Simulation summary

| Compound | Symmetry | Case | observed | Method | Remark | Result |
|---|---|---|---|---|---|---|
| SnSiC2 | R3m | - | - | rev-vdW-DF2 | - | density of states within about 0.2 eV of the Fermi level 0.101 states/eV per atom |
| In2Sc5N7 | C2/m | C2/m configuration, 38% heteroatomic pairs | - | HSEsol | - | calculated band gap 1.86 eV |
| MgPb2Sn2S5 | R3m | - | - | revTPSS | doubtful: it includes the strain energy of another functional's geometry | formation energy -0.69 eV per atom |
| CdI2-type SiS2 | P-3m1 | - | - | M06-2X | - | calculated smallest direct gap 5.151 eV |
| Hf4Fe3Pt | Pmmm | - | - | r2SCAN meta-GGA | - | calculated band gap 0.00 eV |
| Zn2SiAs3 | Cm | - | - | MACE-MPA-0 (machine-learned potential) | without LO-TO splitting | highest zone-center phonon frequency 374 cm⁻¹ |
| ZrSc4O | C2/c | +1.5% uniaxial strain parallel to [100] | - | r2SCAN meta-GGA | - | volume 20.1 Å³ per atom |
| Y4Ti3O12 | R-3 | - | - | LAK | - | mean electron effective mass 1.81 electron masses |
| SnGeSe2 | C2 | - | - | HSE06 hybrid DFT | doubtful: it includes the strain energy of another functional's geometry | energy relative to the C2/m order -33.65 meV/atom |
| C4H12Cl2CoN20 | P4nc | at a pressure of 8 GPa | - | DFT (PBEsol) | - | largest spin moment on one atom 0.800 μB |
| C14H10N4O4 | P-1 | -2.4% uniaxial strain along [100], other dimensions held | - | HSE06+D3(BJ) | - | calculated smallest direct gap 4.215 eV |
| CoFe6Mn | Pmm2 | - | - | r2SCAN meta-GGA | - | volume 11.9 Å³ per atom |
| MgAl2O4 | Cmcm | +1.2% biaxial strain in the (001) plane | unstrained MgAl2O4 (Fd-3m): refractive index 1.72 (mean index) | HSE06+BSE | - | refractive index at 589 nm with excitons 1.811 |
| Hg2Cd4S5Se | P3m1 | - | - | r2SCAN meta-GGA | - | mean electron effective mass 0.07 electron masses |
| Hg2Cd3Se4Te | Imm2 | - | - | Stillinger-Weber (force field) | - | lowest optical phonon at the zone centre (negative if imaginary) 46.13 cm⁻¹ |
| epsilon-NbN | P63/mmc | at 1.5 GPa | - | DFT (PBEsol) | - | density of states within about 0.2 eV of the Fermi level 0.561 states/eV per atom |